| compound | space group | method | remark | average electron effective mass [m_e] |
|---|---|---|---|---|
| TiLi2KCsSe4 | P2 | LMBJ | doubtful | 2.26 |
| Rh4P4Se3S | R3 | mBJ | doubtful | 1.38 |
| K3Ag3Sb2 | R-3m | rev-vdW-DF2 | doubtful | 0.35 |
| SnPt2Se6 | P-31m | mBEEF | doubtful | 0.87 |